Calculations on Cd2ZnTe2Se (I-4m2) (carriers: holes, per-atom: 0.05) with r2SCAN yield a r2SCAN superconducting transition temperature at a doping of 0.05 holes per atom of 0.0 K, a superconducting critical temperature Tc at a hole doping of 0.05 per atom (anisotropic theory, r2SCAN) of 0.0 K, a r2SCAN λep at a hole doping of 0.05 h⁺/atom of 0.195 and a logarithmic average frequency of the Eliashberg function α²F(ω) from r2SCAN with 0.05 doped holes per atom of 7.0 meV.
With r2SCAN, we obtain for CdIn2SnP4 (I-42m) (carriers: holes, per-atom: 0.05) a r2SCAN superconducting transition temperature at a doping of 0.05 holes per atom of 0.0 K, a superconducting critical temperature Tc at a hole doping of 0.05 per atom (anisotropic theory, r2SCAN) of 0.0 K, a r2SCAN λep at a hole doping of 0.05 h⁺/atom of 0.182 and a logarithmic average frequency of the Eliashberg function α²F(ω) from r2SCAN with 0.05 doped holes per atom of 13.9 meV.
With r2SCAN, we obtain for tetragonal Ag2CdSiTe4 (I-4) (carriers: holes, per-atom: 0.05) a r2SCAN superconducting transition temperature at a doping of 0.05 holes per atom of 0.1 K, a superconducting critical temperature Tc at a hole doping of 0.05 per atom (anisotropic theory, r2SCAN) of 0.1 K, a r2SCAN λep at a hole doping of 0.05 h⁺/atom of 0.351 and a logarithmic average frequency of the Eliashberg function α²F(ω) from r2SCAN with 0.05 doped holes per atom of 7.7 meV.
With r2SCAN, we obtain for Ag2HgGeS4 (I-42m) (carriers: holes, per-atom: 0.05) a r2SCAN superconducting transition temperature at a doping of 0.05 holes per atom of 0.5 K, a superconducting critical temperature Tc at a hole doping of 0.05 per atom (anisotropic theory, r2SCAN) of 0.6 K, a r2SCAN λep at a hole doping of 0.05 h⁺/atom of 0.439 and a logarithmic average frequency of the Eliashberg function α²F(ω) from r2SCAN with 0.05 doped holes per atom of 8.0 meV.
Calculations on orthorhombic Ca3MgSe4 (Cmmm) (carriers: holes, per-atom: 0.05) with r2SCAN yield a r2SCAN superconducting transition temperature at a doping of 0.05 holes per atom of 0.0 K, a superconducting critical temperature Tc at a hole doping of 0.05 per atom (anisotropic theory, r2SCAN) of 0.0 K, a r2SCAN λep at a hole doping of 0.05 h⁺/atom of 0.161 and a logarithmic average frequency of the Eliashberg function α²F(ω) from r2SCAN with 0.05 doped holes per atom of 13.3 meV.